formula & space group & system & method & remark & specific surface energy [J m-2] \\
\hline
Cs2WSe4 & Pnma, orthorhombic & (0 0 1) facet & r2SCAN+rVV10 & - & 0.19 \\
dimorphite (As4S3) & - & (4 3 0) facet & r2SCAN+D4 & - & 0.15 \\
half-Heusler VRuSb & F-43m, cubic & (1 1 0) facet & r2SCAN & - & 1.82 \\
Ti4PdZn & P4/mmm, tetragonal & (0 0 1) facet & r2SCAN & - & 1.85 \\
Ruddlesden–Popper Sr3Ti2O7 & I4/mmm, tetragonal & (1 1 0) facet & r2SCAN & - & 1.08 \\
NaAu3O4 & C2/m, monoclinic & (2 0 -3) facet & r2SCAN & - & 0.26 \\
Ti3CuO & Cmcm, orthorhombic & (0 1 0) facet & r2SCAN & - & 2.03 \\
Pb7Bi4Se13 & C2/m, monoclinic & (0 0 1) facet & r2SCAN+rVV10 & - & 0.31 \\
Ti2TaGe2 & P4/mbm, tetragonal & (2 1 1) facet & r2SCAN & - & 1.94 \\
MnNiSi2 & P21, monoclinic & (0 0 1) facet & r2SCAN & - & 1.67 \\
Cs2AgF4 & Cmce, orthorhombic & (0 1 0) facet & r2SCAN & - & 0.23 \\
Cs2SiS3 & C2/m, monoclinic & (1 1 -1) facet & r2SCAN & - & 0.15 \\
tetragonal MgMn2O4 & - & (0 0 1) facet & r2SCAN & may be polar & 1.13 \\
Mn3Fe5 & Cmmm, orthorhombic & (0 2 1) facet & r2SCAN & - & 2.28 \\
Au7Tl2 & R-3m, rhombohedral & (11-20) facet & r2SCAN & - & 0.58 \\
K3HP2O6F2 & Cc, monoclinic & (1 0 -1) facet & r2SCAN & perhaps lowered by a distortion & 0.50 \\
CaBeO2 & P3121 & (01-12) surface & r2SCAN & - & 1.36 \\
Ti4VGe3 & P-31m, trigonal & (10-10) facet & r2SCAN & - & 2.00 \\
GeSe2 & Ibam, orthorhombic & (1 1 0) facet & r2SCAN+rVV10 & - & 0.13 \\
Bi2Sb2S3 & R-3m, rhombohedral & (10-17) facet & r2SCAN+rVV10 & - & 0.60 \\
HfVTc & Imma, orthorhombic & (0 1 3) facet & r2SCAN & - & 2.84 \\
alpha-CdP2 & - & (1 1 1) facet & r2SCAN+rVV10 & may be polar & 0.81 \\
Nd10In3Te3 & P-62m, hexagonal & (10-11) facet & r2SCAN & - & 0.83 \\
C2F6 & C2/m, monoclinic & (2 0 -1) facet & r2SCAN+D4 & - & 0.07 \\